MgYZn2In (space group I-4m2, #119) by AM05 → formation energy -0.27 eV per atom
Nb6RhGa (space group Pm-3, #200) by HSE → formation energy -0.32 eV per atom
Ga3Al4P6As (space group R3m, #160) by HSE (remark: doubtful: it includes the strain energy of another functional's geometry) → formation energy -0.63 eV per atom
W3Ni2 (space group C2/m, #12) by r²SCAN → formation energy 0.07 eV per atom